First-principles data

- the reaction Ru(Cp)* → Ru(cyclo[CCHCHCHCH])* + H* on Ru(0001): r2SCAN+rVV10//rev-vdW-DF2 (remark: the same calculation in rev-vdW-DF2 missed its lab check) activation barrier from the adsorbed reactant 0.98 eV
- the reaction (CH3)2NNH2* → N(CH3)2* + NH2* on Mo(110): optB88-vdW//rev-vdW-DF2 (remark: the same calculation in rev-vdW-DF2 missed its lab check) activation barrier from the adsorbed reactant 0.29 eV, energy of the transition state relative to the gas-phase reactant -1.51 eV
- RhCl(CO)<sub>2</sub>* → Rh(CO)<sub>2</sub>* + Cl* on Rh(111) precovered with 3.0 Cl/nm², lateral cell area: 1.01 nm²: optB88-vdW//rev-vdW-DF2 (remark: the same calculation in rev-vdW-DF2 missed its lab check on clean surfaces' barriers) activation barrier from the adsorbed reactant 0.44 eV, energy of the transition state relative to the gas-phase reactant -3.00 eV, energy of the transition state less that on the clean surface, both relative to the gas 0.30 eV